[r2SCAN+U] ZnV13O18 (P1, #1): volume = 10.9 Å³ per atom
[HSE06] zinc-blende InP (F-43m): theoretical E_g^dir = 1.42 eV, bandgap calculated with spin–orbit coupling (SOC) = 1.39 eV; vs experiment: band gap 1.35 eV (cubic (-43m))
[r2SCAN+rVV10] Li4F3 (R-3m, #166): width of the transparency window above the lowest plasmon = 8.20 eV, hyperbolic bandwidth = 2.70 eV, C*_ab = 5, L* = 83, redness (a*) = -1, b* = 4
[Eliashberg theory (on r2SCAN's linear response, with PBEsol's spin-orbit correction)] Y3SiTe2 (Immm): Sommerfeld coefficient γ (r2SCAN, SOC-corrected where applicable) = 5.96 mJ/(mol K²), superconducting transition temperature from anisotropic Eliashberg theory in r2SCAN, including any correction for spin-orbit coupling = 0.0 K, r2SCAN electron-phonon coupling constant λ including any spin-orbit correction = 0.24, isotropic Eliashberg T_c (r2SCAN, SOC-corrected where applicable) = 0.0 K, λ⟨ω²⟩ = 83 meV², α²F-weighted log-average phonon energy from r2SCAN, including any correction for SOC = 15.0 meV
[r²SCAN] gadolinium cuprate (Gd2CuO4) (I4/mmm, #139), (103) surface plane (remark: may be polar): surface energy σ = 1.25 J m-2
[r2SCAN with the coupling to phonons] AuPb3 (I-42m): γ (r2SCAN) = 9.85 mJ/(mol K²)
[HSE06] cesium fluorosulfite (CsSO2F) (Pnma, #62): formation energy = -1.84 eV per atom
[r2SCAN+rVV10] half-Heusler ScPtSb: volume = 21.1 Å³ per atom
[r²SCAN] CuZn2GaTe4 (I-42m, #121): net magnetization = 0.00 μ_B/atom
[PBEsol] Sc7In3 (Immm, #71) (remark: the magnetic order is undecided): net magnetization = 0.23 μ_B/atom
[r²SCAN] AgCdAlTe3 (C222, #21): density = 5.43 g/cm3, formation energy ΔE_cp relative to the most competing phases = 15 meV per atom, E_coh = 2.86 eV per atom
[phonons at Γ and the response to a field (r2SCAN)] BaGa4O7 (C2/c, #15): static dielectric constant used in AMSET = 9.2, effective POP energy = 45 meV
[r2SCAN+DMFT at 600 K with a fixed double counting, paramagnetic, from the conductivity under 0.5 eV] trimanganese silicide (Mn3Si) (I4/mmm, #139), double counting: fixed, bands: r2scan, kelvin: 600, wavelength: 5000: effective plasma frequency ω_p from the DMFT optical spectral weight below 0.5 eV = 4.32 eV
[r²SCAN] Sc2CuSe (Pnma, #62): volume = 19.2 Å³ per atom
[r²SCAN] Sc3IrSi3 (Pnma, #62): formation energy = -1.04 eV per atom
[r2SCAN+rVV10] AgCdGaTe3 (110) (Cc, #9): surface energy σ = 0.43 J m-2